First-principles data

Hf-Ti-Fe-Ir compound Hf2Ti2Fe3Ir (#99), 2 + 2 superlattice; LDA; spin polarization around the Fermi energy: 12.23 %
MnRuP4 (P2/m); LDA; total magnetic moment per atom: 0.2 μ_B/atom
ZnCdC2N4 (#166), 1 + 1 superlattice; r2SCAN+D3(BJ) (remark: doubtful); directionally averaged hole effective mass (harmonic mean): 0.698 m_0
LuScMn2Ru2Si2Ge2 (#21), 1 + 1 superlattice; r2SCAN; theoretical bandgap: 0.0 eV